Calculated properties

Ti₄AlO₂S (space group P-6m2) was studied in RPA@r²SCAN, where its formation energy equals -1.73 eV atom⁻¹.
Na₂HgBr₂Cl₂ (space group Cmmm) was studied in PET-OMAD-S+D3(BJ) (machine-learned potential), where its formation energy equals -1.37 eV atom⁻¹.
CdFeSn (space group P4/nmm) was studied in hybrid DFT (HSE06) (remark: doubtful: it includes the strain energy of another functional's geometry), where its formation energy equals 0.16 eV atom⁻¹.
PbCd3Te4 (space group Cm) was studied in hybrid DFT (HSE06), where its formation energy equals -0.48 eV atom⁻¹.
Within DFT (LDA), B2NP (space group Pmc21) is found to have a formation energy of -0.57 eV atom⁻¹.
Within PET-MAD-S 1.6 (machine-learned potential), Mg₂PtCu (space group Fm-3m) is found to have a formation energy of -0.55 eV atom⁻¹.
Within hybrid DFT (HSE06), Zr₃Zn (space group Pmmm) is found to have a formation energy of -0.05 eV atom⁻¹.
Al2Ir (space group Pmmm) was studied in r²SCAN-L, where its formation energy equals -0.64 eV atom⁻¹.
pyrite-type GeN2 (space group Pa-3) was studied in DFT (PBEsol), where its formation energy equals 0.04 eV atom⁻¹.
Within DFT (LDA), ZnGa₂Se₂S₂ (space group C2) is found to have a formation energy of -0.72 eV atom⁻¹.
MoV₂B₆ (space group P6/mmm) was studied in MS2 (remark: doubtful: it includes the strain energy of another functional's geometry), where its formation energy equals -0.54 eV atom⁻¹.
LiScIrSb (space group F-43m) was studied in WC, where its formation energy equals -0.81 eV atom⁻¹.
In2Ga3P3S3 (space group Pmm2) was studied in MACE-MPA-0 (machine-learned potential), where its formation energy equals -0.47 eV atom⁻¹.
Cd₃Pt₄Ga (space group I4/mmm) was studied in PET-OMAD-S (machine-learned potential), where its formation energy equals -0.38 eV atom⁻¹.
ZrPtPdMg (space group F-43m) was studied in SevenNet-0 (machine-learned potential), where its formation energy equals -0.85 eV atom⁻¹.
Within DFT (PBEsol), BaPtInSn₂ (space group Imm2) is found to have a formation energy of -0.70 eV atom⁻¹.
BAs (space group P63/mmc) was studied in r²SCAN+SOC (remark: doubtful: it includes the strain energy of another functional's geometry), where its formation energy equals 1.04 eV atom⁻¹.
Within hybrid DFT (HSE06), zinc indate (space group Cmcm) is found to have a formation energy of -1.43 eV atom⁻¹.
LiLuS₂ (space group I4₁/amd) was studied in DFT (LDA), where its formation energy equals -1.97 eV atom⁻¹.
ZrVS₃Te (space group P3m1) was studied in r²SCAN+rVV10, where its formation energy equals -1.17 eV atom⁻¹.
HfScNi₄Si₄ (space group Cmmm) was studied in DFT (LDA), where its formation energy equals -0.86 eV atom⁻¹.
Ni₂PdInSn₂ (space group Imma) was studied in DFT (PBEsol), where its formation energy equals -0.35 eV atom⁻¹.
Within DFT (LDA), nickel nitride (space group P-6m2) is found to have a formation energy of 0.07 eV atom⁻¹. Experiment gives Ni3N (P6322) a formation enthalpy of 0.0021 eV/atom (298 K).
Within rVV10, orthorhombic silicon disulfide is found to have a formation energy of -0.74 eV atom⁻¹. In the lab, it shows a formation enthalpy of -250.6 kJ/mol (298 K).
BaLa₂Cd (space group P4mm) was studied in DFT (r2SCAN), where its formation energy equals -0.13 eV atom⁻¹.
Ca5Mg (space group P4/mmm) was studied in DFT (LDA) (remark: doubtful: it includes the strain energy of another functional's geometry), where its formation energy equals 0.00 eV atom⁻¹.
Within DFT (r2SCAN), VMo₃ (space group Fm-3m) is found to have a formation energy of -0.11 eV atom⁻¹.
In₄Sb₃Se (space group Pmm2) was studied in hybrid DFT (HSE06), where its formation energy equals -0.10 eV atom⁻¹.
Ti₃AlN₂ MAX phase was studied in DFT (LDA) (remark: doubtful: it includes the strain energy of another functional's geometry), where its formation energy equals -1.73 eV atom⁻¹.
Within vdW-DF2, VCr₃ (space group Fm-3m) is found to have a formation energy of -0.06 eV atom⁻¹.
ordered In₀.₅Al₀.₅BSbP (space group Pmm2) was studied in hybrid DFT (HSE06), where its formation energy equals 0.12 eV atom⁻¹.
Within DFT (PBEsol), Pt₂CuAl₄ (space group P4/mmm) is found to have a formation energy of -0.76 eV atom⁻¹.